[MACE-MPA-0 (machine-learned potential)] cubic HfO2 (Fm-3m), at 8 GPa: ΔH relative to P42/nmc = 11.70 meV per atom